* CaKCO3F (P-6m2, hexagonal), (11-20) face, 10.3 Å film: LDA (remark: doubtful: it includes the strain energy of another functional's geometry) specific surface energy 0.6 J m⁻²
* Ga5Al3Se8 (P3m1), Sn substituting for Al (site 3 of 3), 1 in 9: LDA (remark: doubtful) calculated largest gap near EF 0.603 eV
* barium orthoplumbate (Ba2PbO4) (Pbam, orthorhombic): GGA-PBE cell parameter a 6.559 angstrom, cell parameter along the b axis 10.75 angstrom, lattice constant c 3.651 angstrom, density ρ 7.043 g/cc, average nearest-neighbor distance ⟨dNN⟩ 2.367 angstrom, average distance from Pb to its 6 nearest neighbors 2.298 angstrom [experimental value: Ba2PbO4 (tetragonal, I4/mmm): density 7.34 g/cm³]
* titanium selenide (Ti5Se4) (I4/m, tetragonal), neutral interstitial C, 27-atom cell: GGA-PBE DOS within ~0.4 eV of EF 0.688 states/eV per atom
* cadmium mercury telluride (CdHg2Te3) (P3m1, trigonal), (11-20) face, 9.2 Å film: LDA E_vac − E_VBM 5.3 eV
* InVC2 (P63mc), (10-10) surface, 8.9 Å film: GGA-PBEsol CBM depth below vacuum 4.9 eV
* W4TeS3Se4 (Pm): r²SCAN (remark: doubtful: it includes the strain energy of another functional's geometry) mixing energy relative to WSSe and WTeSe in the Pm structure 0.761 meV per atom
* intermetallic IrCoNiCu (Pmm2, orthorhombic), (110) face, 4.2 Å film: PET-OMat-S (machine-learned potential) specific surface energy 1.9 J m⁻²